DFT-PBEsol predicts that CuAgZnSiSTe3 in P1 (-0.8% biaxial strain in the (001) plane) has a ΔE vs. the undeformed cell of 0.613 meV/atom and a half-trace of the in-plane stress tensor (compression negative) of -0.494 GPa.
DFT-PBEsol gives B1 Ga1 In1 P3 in P6$_{3}$mc, hexagonal (-1% biaxial strain in the (0001) plane) a ΔE vs. the undeformed cell of 2.051 meV/atom and a half-trace of the in-plane stress tensor (compression negative) of -1.690 GPa.
DFT-r2SCAN gives Al4 Ga1 In1 P6 in P3m1, trigonal (-2% biaxial strain in the (0001) plane) a ΔE vs. the undeformed cell of 10.47 meV/atom and a half-trace of the in-plane stress tensor (compression negative) of -4.041 GPa.
PBEsol+D3 predicts that rutile stannic oxide (+3.6% biaxial strain in the (110) plane) has a ΔE vs. the undeformed cell of 45.81 meV/atom and a half-trace of the in-plane stress tensor (compression negative) of 15.68 GPa.